Simulation summary

hexagonal AlPtSc (space group P6_3/mmc) by r2SCAN => bulk modulus B 133 GPa
GdCu18In8Ga9O36 (space group P-3m1) by r2SCAN => bulk modulus B 150 GPa
WP6O9 (space group P63/mmc) by r2SCAN => bulk modulus B 137 GPa
triclinic Cu3O4Ti (space group P-1) by r2SCAN+U => bulk modulus B 124 GPa
rhombohedral AgO3Ta (space group R-3) by r2SCAN => bulk modulus B 111 GPa
hexagonal N3NbRe5 (space group P6_3mc) by r2SCAN => bulk modulus B 396 GPa
orthorhombic B4HfMo (space group Immm) by r2SCAN => bulk modulus B 283 GPa
Ag4AlTe2I3 (space group I-4m2) by r2SCAN+rVV10 => bulk modulus B 39 GPa
tetragonal ordered Ba0.5Sr0.5RuRhAs2 (space group P-4m2) by r2SCAN => bulk modulus B 87 GPa
hexagonal ordered ZrGa0.5Al1.5 (space group P6_3/mmc) by r2SCAN => bulk modulus B 121 GPa
orthorhombic Ba3GeO (space group Cmcm) by PBEsol => bulk modulus B 37 GPa
ScHfVAl3 (space group R3m) by r2SCAN => bulk modulus B 110 GPa
cubic ordered IrGa0.75Al0.25 (space group Im-3m) by r2SCAN => bulk modulus B 249 GPa
ScTi2GeN2 (space group P63/mmc) by r2SCAN => bulk modulus B 192 GPa
BaMg2Al2N4 (space group P4/m) by r2SCAN => bulk modulus B 135 GPa
MgSn2F10·2H2O (space group P-1) by r2SCAN+rVV10 => bulk modulus B 26 GPa
monoclinic ordered ZrCuGe0.5Si0.5 (space group P2_1/m) by r2SCAN => bulk modulus B 150 GPa
rhombohedral ordered Na0.5Li0.5BiSe2 (space group R-3m) by r2SCAN+rVV10 => bulk modulus B 42 GPa
NaYGaSbO6 (space group Pc) by r2SCAN+rVV10 => bulk modulus B 177 GPa
trigonal Ag2Ni2Pt4Ru (space group P-3m1) by r2SCAN => bulk modulus B 200 GPa
NaSi13C12H9 (space group P1) by r2SCAN => bulk modulus B 54 GPa
triclinic K4Se9Ta2 (space group P1) by r2SCAN => bulk modulus B 13 GPa
trigonal N28Ti27 (space group P-3m1) by r2SCAN => bulk modulus B 294 GPa
Mg3Al (space group Pm-3m) by r2SCAN => bulk modulus B 48 GPa
orthorhombic GeScTa (space group Pnma) by r2SCAN => bulk modulus B 128 GPa
triclinic BCs2InTe5 (space group P1) by r2SCAN+rVV10 => bulk modulus B 14 GPa
orthorhombic BCTa (space group Cmcm) by r2SCAN => bulk modulus B 313 GPa
TiNb3Re2B4 (space group Cmcm) by r2SCAN => bulk modulus B 292 GPa
rhombohedral Cu3S2 (space group R-3m) by r2SCAN => bulk modulus B 93 GPa
trigonal O6SrTeTi (space group P312) by r2SCAN => bulk modulus B 103 GPa
TlSe2 (space group I4/mcm) by r2SCAN => bulk modulus B 28 GPa
trigonal Ag4S6SiTi (space group P3) by r2SCAN => bulk modulus B 74 GPa